Compound & Space group & Case & Method & Remark & Result \\
\hline
monoclinic (P21/c) Hf0.25Zr0.75O2 with Gd on 6.25% of the cation sites and compensating vacancies on 1.56% of the O sites & - & stress-free, one quasi-random Zr23Hf7Gd2O63 cell & r²SCAN+rVV10 & - & crystal density 6.835 g/cm³; effective phonon frequency of the polar modes 343 cm^-1 \\
heavily doped CdTe (F-43m) with 6.25% substitution of Te by As ([As] = 9.0×10²⁰ cm⁻³) & - & without spin-orbit coupling, r2SCAN+rVV10 cell size and shape kept as before doping, periodically spaced neutral dopants & LAK on r²SCAN geometries & not checked against measurements & number of free holes per dopant atom 1 \\
rutile TiO$_2$ & #136 & substitutional iridium impurity at the titanium site (Ir$_{Ti}$), charge +3, spin 1, about D2h symmetry, nucleus: Ti with 6 O at 1.84 to 2.10 Å, 3.08 Å from the atom with the most spin, mean of 2 alike & DD-PBE0 on HSE06 geometries & not checked against measurements; the ground state is unsure & ⁴⁷Ti quadrupolar coupling constant 11.8 MHz \\
tetragonal ordered AlSb$_{0.5}$As$_{0.5}$ & P$\bar{4}$m2, tetragonal & bismuth dopant on an aluminum site, ordered alloy & r²SCAN+rVV10 with HSE06 band edges & - & zero-phonon energy for electron capture at a centre of charge +1 0.73 eV; d$_{FC}$ (electron capture, initial charge state +1) 0.14 eV; average phonon energy ⟨ħω⟩ for electron trapping at a defect of charge +1 29 meV; S (Huang–Rhys, lower bound) for e⁻ capture at q = +1 4.7; classical energy barrier to non-radiative electron capture by the defect in charge state +1 0.64 eV; spectral width of the emission at room temperature (e⁻ capture, initial q = +1) 0.21 eV \\
Hf1 O4 Si1 & #141 & boron–vacancy complex (B$_{Si}$–V$_{O}$), charge 0, spin 1/2, about Cs symmetry, nucleus: B with 3 O at 1.39 Å, part of the defect, 4.13 Å from the atom with the most spin & DD-PBE0 on HSE06 geometries & - & a$_{iso}$(¹¹B) -1.15 MHz; axial part b of the boron-11 hyperfine tensor (where A∥ = a + 2b) 1.22 MHz; C$_Q$(¹¹B) 3.40 MHz; Voronoi spin population of the atom 0.073 electrons \\
hydroxylated α-Al2O3(0001), with 15.3 bridging OH per nm² & - & reaction O-H* + AlH3(NMe3) → O-AlH2(NMe3)* + H2 (first ligand exchange), 1.37 nm² cell & HSE06-D3(BJ)//r²SCAN+rVV10 & r2SCAN+rVV10 missed its lab check on barriers; a higher saddle may lie on the way & energy barrier relative to the adsorbed reactants 0.77 eV; barrier height measured from the separated reactants -0.48 eV; reverse barrier from the adsorbed products 1.20 eV \\
initially bare Mo(110), then modified (added H: 21.5 per nm²) & - & recoil ejection of MoH from the surface, kick along the outward normal to the group MoH as a whole with ligands that it shared with its neighbours, which has 10 Mo-Mo, 3 Mo-H and 1 H-Mo bonds to the surface and whose Mo lies 1.17 Å below the highest atom, 0.84 nm² cell at 0 K, one trajectory after a recoil of 10.29 eV, the departing fragment being the kicked atoms with any ligands that hung on them, less any that have broken away & r²SCAN molecular dynamics & - & M$_{frag}$ (atomic spheres) at 13.2 fs 0.00 Bohr magnetons; M$_{frag}$ (atomic spheres) at 23.99 fs 2.14 Bohr magnetons; M$_{frag}$ (atomic spheres) at 36.86 fs 2.95 Bohr magnetons; M$_{frag}$ (atomic spheres) at 52.11 fs 3.34 Bohr magnetons; M$_{frag}$ (atomic spheres) at 67.51 fs 3.28 Bohr magnetons; M$_{frag}$ (atomic spheres) at 87.31 fs 3.81 Bohr magnetons \\
baddeleyite (ZrO$_2$) & - & substitutional rhodium impurity at the zirconium site (Rh$_{Zr}$), charge 0, spin 1/2, about C1 symmetry, nucleus: O with 1 Rh at 1.96 Å and 2 Zr at 2.07 to 2.10 Å, 1.96 Å from the atom with the most spin & DFT-HSE06 & - & smallest-magnitude principal value of the ¹⁷O hyperfine tensor -1.66 MHz; ¹⁷O principal hyperfine coupling constant (middle by magnitude) -2.38 MHz; largest-magnitude principal value of the ¹⁷O hyperfine tensor 4.46 MHz; core-polarization contribution to the ¹⁷O isotropic hyperfine coupling constant -2.54 MHz \\